When interstitial C near the interface of SiO2 on the polar faces of 4H-SiC (model 3) (1.5 Å into the 4H-SiC from interface 1, the Si face, (0001), of 4H-SiC against SiO2, bonded to 2 C + 1 Si at charge +2, bonded to 1 C + 3 Si at charge -2) is calculated with DFT-HSE06 (remark: one site in one model; the defect moves or rebonds away from this site; its depth differs with its charge; this method missed its lab check; includes rebonding), the ε_vert(+1 → 0) − E_VBM of 4H-SiC is 2.28 eV, the Franck-Condon relaxation energy in charge state 0 after the vertical transition from +1 is 0.98 eV, the ε_vert(0 → +1) − E_VBM of 4H-SiC is 0.56 eV, the Franck-Condon relaxation energy in charge state +1 after the vertical transition from 0 is 0.73 eV and the configuration coordinate displacement ΔQ for the +1/0 transition is 10.8 amu^½ Å.
When V_Si near the interface of Al2O3 on the 4H polytype of SiC, (0001) face (d = 0.8 Å into 4H-SiC at interface 1 (Si face (0001) facing Al2O3), bonds to 3 C + 1 O) is calculated with DFT-HSE06 (remark: one site in one model; a metastable level; the defect moves or rebonds away from this site; this method missed its lab check; includes rebonding), the ε_vert(+2 → +1) − E_VBM of 4H-SiC is 2.67 eV, the Franck-Condon relaxation energy in charge state +1 after the vertical transition from +2 is 0.73 eV, the ε_vert(+1 → +2) − E_VBM of 4H-SiC is 1.09 eV, the Franck-Condon relaxation energy in charge state +2 after the vertical transition from +1 is 0.85 eV and the configuration coordinate displacement ΔQ for the +2/+1 transition is 3.9 amu^½ Å.